compound & case & method & transition-state interatomic distance of the H–F bond made in the reaction [Å] & transition-state interatomic distance of the W–O bond made in the reaction [Å] & d(O–H) at the TS (bond cleaved) [Å] & d(W–F) at the TS (bond cleaved) [Å] & lower limit of the transition-state imaginary frequency [cm-1] \\
\hline
α-cristobalite SiO2(101) with 4.9 single silanols per nm² & reaction O-H* + WF6 → O-WF5* + HF (first ligand exchange), 1.63 nm² cell & r²SCAN+rVV10 & 1.52 & 1.98 & 1.02 & 2.01 & 122 \\